Simulation summary

Q: What does DFT (PBEsol) give for Ir self-diffusion along the coincidence interface of Ir(111) with N-terminated TiN(111) (coincidence-site match of 16:13 surface cells, θ = 13.9°, TiN strain 0.8%, 0.8%) (remark: the same calculation in r2SCAN missed its lab check; an idealized interface)?
A: The vacancy formation energy E_v^f (Ir) is 0.94 eV and the self-interstitial formation energy in Ir is -0.25 eV.

Task: estimate the RPBE+D4 result for volume self-diffusion in iridium (remark: the same calculation in r2SCAN missed its lab check).
Answer: vacancy formation energy E_v^f (Ir) 2.53 eV and self-interstitial formation energy in Ir 10.36 eV